First-principles data

NaCl-type MgO with 2 Be substituted for Mg per 16 formula units, one quasi-random cell, (111) film clamped to the lattice of VN, space group P1, pseudocubic axes a ≤ b ≤ c by LDA (remark: not checked against measurements) -> cell parameter a 4.083 angstrom, lattice constant b 4.085 angstrom, length of lattice vector c 4.085 angstrom, unit-cell volume per formula unit (V/Z) 17.03 Å³, max. cell-angle deviation from 90° 1.1 deg
Ge in place of one Ir atom 3.8 Å below the Ir(100) surface by rev-vdW-DF2 (remark: this method missed its lab check on pure metals; the real surface reconstructs, unlike this one) -> Ge-for-Ir substitution energy vs. solid germanium and iridium 0.59 eV
Ge in Fd-3m, interstitial O at the 30° Shockley partial, Burgers vector 1/6⟨112⟩, line along ⟨110⟩, glide plane (111), core structure: glide set, with its core atoms paired along the line, one defect per 16.1 Å of line by HSE06 on r2SCAN geometries (remark: not checked against measurements; an electronic state is unsure) -> lowest-formation-energy charge state in the dislocation core, E_F at midgap 0.00 e, thermodynamically stable defect charge state in bulk, midgap Fermi level 0.00 e
gaseous CuMe2, name: dimethylcopper by B2GP-PLYP-D3(BJ)//ωB97X-D3(BJ) (remark: not checked against measurements; the double hybrid and the other functionals disagree) -> vertical electron affinity EA_v 2.13 eV, AEA 3.07 eV, vertical detachment energy of the anion 3.18 eV
SiGe (space group F-43m) doped with Bi to 1.5×10²¹ cm⁻³ (6.25% substitution of Si), ordered alloy, neutral dopants in a periodic supercell, undoped r2SCAN lattice parameters, without SOC by HSE06 on r2SCAN geometries (remark: not checked against measurements) -> ratio of free-electron concentration to dopant concentration 1, calculated bandgap of the undoped material 1.091 eV
the second intermediate in the aqueous cleavage of the Ge-Ge bond of Ge(GeH3)2(OH)-GeH3 (a cluster model of germanium) by OH⁻, 3 further explicit waters, etchant at 1 mol/L, associative path; at this point: with the bond broken and a new group on the center by B3LYP-D4/C-PCM -> Ge-Ge bond distance (bond to the leaving group) 4.252 angstrom
amorphous multicomponent oxide with In, Ga and Zn cations in a mole ratio of 1:4:1, O atom (neighbours Ga at 1.82 Å (which has 3 O), Ga at 1.85 Å (4 O), Zn at 2.10 Å (5 O); 3.15 Å from the defect) at an O vacancy (charge +1; the missing O was bonded to 3 Ga; nearest metals Ga at 1.7 Å, Ga at 1.9 Å, Ga at 2.6 Å, Zn at 3.4 Å and Ga at 3.4 Å) by LAK on r2SCAN geometries (remark: a learned potential made the glass; this form is never the stable one in HSE06) -> l = 0 component of the spin population in the atom's PAW augmentation sphere 0.002 electrons, p-electron spin moment of the atom within its PAW sphere 0.070 electrons
amorphous SiO2 with 4.1 OH per nm², carrying the product of O-H* + Mo(C6H6)2 → O-Mo(C6H6)(C6H6·H)*, reaction Mo(C6H6)(C6H6·H)* + H2 → MoH(C6H6)* + C6H6·H2, surface cell area 1.45 nm², p = 10 Pa by transition-state theory on ωB97M-V//r2SCAN+rVV10 (remark: not checked against measurements; a lower path may exist; one patch of a glass that a learned potential made; the precursor's own reaction is doubtful; the saddle covers only part of the step; the slab has a lower form) -> lg(k/s⁻¹) for the reaction starting from the adsorbed state, 250 °C 1.6
diamond cubic silicon, Ca substitutional (Ca_Si) by r2SCAN -> d_min(Ca–Si), q = -1 2.75 angstrom, Ca dopant offset from the lattice site at q = -1 1.09 angstrom, d_min(Ca–Si), q = -2 2.74 angstrom, Ca dopant offset from the lattice site at q = -2 1.05 angstrom
SOCl2 on unpassivated, bare W(110), coverage 0.88 per nm², reacted: split into S (on W), O (on W) and 2 × Cl (on W), 1 S-O and 2 S-Cl bonds opened by rev-vdW-DF2 -> shortest bond from adsorbate S to surface W 2.40 angstrom
the reaction Ti(HCl)(NH2)Cl* → Ti(NH2)Cl* + HCl* on N/Ti-terminated TiN(100) by harmonic transition-state theory on RPBE//rev-vdW-DF2 (remark: freeing the products takes more than this barrier; a reactant or product has no intact minimum; further bonds break past the saddle) -> log10 of the forward rate coefficient in s⁻¹ at 200 °C 12.9, log10 of the forward rate coefficient in s⁻¹ at 300 °C 12.8, log10 of the forward rate coefficient in s⁻¹ at 400 °C 12.8
SiH3Br adsorbed on Si-terminated hexagonal MoSi2(10-11) by rev-vdW-DF2 -> change in zero-point energy upon adsorption 0.02 eV, q_Bader(ads) 0.01 e, work function change upon adsorption at one adsorbate per 1.07 nm² -0.29 eV, largest harmonic frequency of the adsorbed species 2202 cm⁻¹
gas-phase reaction Sc(SiMe3)3 → Sc(SiMe3)2 + SiMe3 by a collision-limit estimate on ωB97M-V//PBE0-D3(BJ) (remark: not checked against measurements) -> log₁₀ of the upper-bound high-pressure-limit rate coefficient in s⁻¹ at 200 °C -3.3, log₁₀ of the upper-bound high-pressure-limit rate coefficient in s⁻¹ at 300 °C 0.8, log₁₀ of the upper-bound high-pressure-limit rate coefficient in s⁻¹ at 400 °C 3.6
As dangling bond (backed by one Al, one Ga and one In) with O in place of the As near the interface of Al2O3 on As-terminated In0.5Ga0.5As(001), 0.8 Å from interface 2 on the In0.5Ga0.5As side, bottom As-terminated In0.5Ga0.5As(001) surface in contact with Al2O3 by HSE06 (remark: one site in one model) -> net spin moment, q = 0 0.00 μ_B, shortest interatomic distance from the O atom to a bonded neighbour, Al, charge state 0 1.731 angstrom, net atomic charge on the O atom from IAO population analysis, charge state 0 -0.87 e
the aqueous cleavage of the Al-N bond of [Al(OH)3-NH2]⁻ (a cluster model of AlN in an alkali) by HCl, 3 further explicit waters, etchant at 1 mol/L, its parts already together, a path on which the metal first binds the new group by B3LYP-D4/C-PCM (remark: this method missed its lab check; the metal has fewer neighbors than in many solids, so may react far more easily than its film; the metal may hold too few waters; ωB97M-V's barriers on metals are below measured ones) -> free energy difference at 25 °C between the two points that fix the ωB97M-V barrier (upper minus lower) 48.4 kJ mol⁻¹
the reaction SiCl2* → SiCl* + Cl* on Ni/Si-terminated NiSi(111) by r2SCAN+rVV10//rev-vdW-DF2 (remark: not checked against measurements) -> reaction energy for separately adsorbed reactants and products -1.06 eV
monoclinic P21/c Hf0.5Zr0.5O2 with 3.12% cation-site Zn doping and 1.56% of O sites vacant for charge compensation, in-plane cell vectors of the polar phase's (001) plane scaled by -2% biaxial strain, own orientation of lowest energy, one special quasi-random Zr16Hf15ZnO63 cell by HSE06 on r2SCAN+rVV10 geometries (remark: not checked against measurements) -> calculated band gap E_g (counting any defect levels) 5.3 eV
bare ruthenium(0001), reaction [C6H5N]H* + Ru(dmpd)2 → [C6H5N]Ru(dmpd)* + Hdmpd (Ru(dmpd)2 = bis(2,4-dimethylpentadienyl)ruthenium) at a full inhibitor layer of aniline (bound by aniline → C6H6N* + ½ H2; 1.9 per nm²), surface cell area 1.57 nm², p = 10 Pa by transition-state theory on r2SCAN+rVV10 (remark: not checked against measurements; a spectator ligand has slipped on or left its metal; with estimated vibrations) -> log10 of the attempt frequency for reaction from the adsorbed state in s⁻¹ at 250 °C 12.3, lg(k/s⁻¹) for the reaction starting from the adsorbed state, 250 °C -8.2
electron-impact ion-pair formation from gas-phase NbO(OH)3 yielding NbO(OH)2⁺ and OH⁻ by PBE0-D3(BJ)//ωB97X-D3(BJ) (remark: not checked against measurements) -> 0 K thermochemical threshold energy 11.04 eV
CCN adsorbed on Co/Si-terminated CoSi(100) by optB88-vdW//rev-vdW-DF2 (remark: the same calculation in rev-vdW-DF2 missed its lab check) -> reaction energy to form it from the gases CH4, NH3 and H2 4.14 eV
gas-phase formation of Pt(CH3O)Cl(CO)2 and HCl from PtCl2(CO)2 and CH3OH by protonolysis by ωB97M-V on a saddle from the learned potential OrbMol-v2 (remark: not checked against measurements; DFT didn't confirm this saddle) -> saddle-point electronic energy relative to the reactant asymptote on the singlet PES (step 2 of 2) 67.0 kJ mol⁻¹
orthorhombic antipolar HfO2 (space group No. 61, Pbca) containing scandium on 6.25% of its cation sites and charge-balancing oxygen vacancies on 1.56% of its O sites, in-plane cell vectors of the polar phase's (001) plane scaled by -3% biaxial strain, own orientation of lowest energy, one special quasi-random Hf30Sc2O63 cell by r2SCAN+rVV10 -> average Bader charge of Sc 2.11 e, average Bader charge of Hf 2.72 e, average Bader charge of O -1.36 e
WZ AlN(0001) between N-terminated MoN(0001) plates with no voltage across them, 8 cation layers in the film, MoN (NiAs prototype) strained to the film's in-plane lattice, sharp-interface monodomain model, layers indexed from tail to head of P by r2SCAN+rVV10 (remark: not checked against measurements; an electrode reconstructed) -> Bader charge averaged over the cations in cation plane 1 2.40 e, Bader charge averaged over the cations in cation plane 2 2.40 e, Bader charge averaged over the cations in cation plane 3 2.40 e, Bader charge averaged over the cations in cation plane 4 2.40 e, Bader charge averaged over the cations in cation plane 5 2.40 e, Bader charge averaged over the cations in cation plane 6 2.40 e
CHNCH* fragmentation step giving HCN* + CH* on an IrAl(110) slab with an Al/Ir mixed termination by harmonic transition-state theory on optB88-vdW//rev-vdW-DF2 (remark: the same calculation in rev-vdW-DF2 missed its lab check on barriers) -> log10 of the forward rate coefficient in s⁻¹ at 200 °C -1.9, log10 of the forward rate coefficient in s⁻¹ at 300 °C 0.7, log10 of the forward rate coefficient in s⁻¹ at 400 °C 2.6, log10(k_rev/s⁻¹) at 300 °C, per site at unit coverages 4.7
ZrO2 in Pca21, interstitial Ag by r2SCAN with HSE06 band edges (remark: a lower state may be missing; less sure for a partly filled d or f shell; the carriers may be the host's own; the host's gap may be too narrow) -> (3+/2+) charge transition level above the VBM 0.99 eV, (3+/2+) charge transition level below the CBM 4.51 eV, (2+/+) charge transition level above the VBM 1.44 eV, (2+/+) charge transition level below the CBM 4.06 eV, (+/-) charge transition level above the VBM 4.21 eV, (+/-) charge transition level below the CBM 1.29 eV
a-InGaZnO4 obtained at a quenching rate of 3 K ps⁻¹, O atom (bonded to 2 In, 1 Ga and 1 Zn at 1.88 to 2.32 Å), defect-free, melt-quenched sample 4 by r2SCAN (remark: such values missed their lab check; a learned potential made the glass; the sign means little, as η is near 1) -> ¹⁷O quadrupolar coupling constant C_Q 3.19 MHz, asymmetry η_Q of the quadrupole coupling tensor 1
clean amorphous Al2O3 surface, reaction AlCl3(NH3)2* + 3 H* (on O) → Al vacancy holding 3 H + AlCl3(NH3)2(g) at a top Al atom (originally bonded to 3 O), periodic surface cell, 1.11 nm² in area by RPBE//r2SCAN+rVV10 (remark: not checked against measurements; one patch of a glass that a learned potential made) -> E_des of the etch product 1.09 eV
the gas-phase reaction HfCl4 + cyclo[NHSiH2NHSiH2] → Hf(NHSiH2NHSiH2Cl)Cl3, second reactant: a molecular model of a silazane ring of two Si; surface modeled: silicon nitride by r2SCAN-D4//ωB97X-D3(BJ) (remark: not checked against measurements; a structure keeps a stray imaginary mode) -> singlet TS enthalpy relative to isolated reactants (T = 298 K) -20.6 kJ mol⁻¹
gaseous GaMe2(CH2tBu), name: dimethyl(neopentyl)gallium by ωB97M-V without VV10//ωB97X-D3(BJ) (remark: not checked against measurements) -> static electronic polarizability (α_xx + α_yy + α_zz)/3 17.5 Å³
pair of neutral Kr and Ru atoms in vacuum, ΔE = E_pair − ΣE_atom, lowest electronic state identified by scalar-relativistic MP2 (remark: not checked against measurements) -> interaction energy at a separation of 1.6 Å 13.74 eV, interaction energy at a separation of 1.8 Å 5.606 eV, interaction energy at a separation of 2 Å 2.414 eV, interaction energy at a separation of 2.4 Å 0.640 eV, interaction energy at a separation of 2.6 Å 0.320 eV, interaction energy at a separation of 2.8 Å 0.147 eV
low-k OSG Si-O scission by HF2⁻(aq) with NH4⁺(aq) (cluster model Si(CH3)3-OSiH3), with 3 extra waters treated explicitly, 1 mol L⁻¹ preassembled etchant, direct pathway involving no adduct by ωB97M-V/C-PCM//B3LYP-D4 (remark: this method missed its lab check) -> ΔG(separated reactants → reactant complex) at 25 °C 39.2 kJ mol⁻¹, Gibbs energy at 25 °C of the activated complex (forming Si···F, breaking Si···O, transfer of H) minus that of the isolated reactants 87.7 kJ mol⁻¹, Gibbs free energy change from the separated reactants to the product complex at 25 °C 34.0 kJ mol⁻¹
the gas-phase dissociation GaMe2(CH2Ph)⁺ → GaMe(CH2Ph) + CH3⁺ by ωB97M-V//ωB97X-D3(BJ) (remark: not checked against measurements) -> energy of dissociation at 0 K 5.53 eV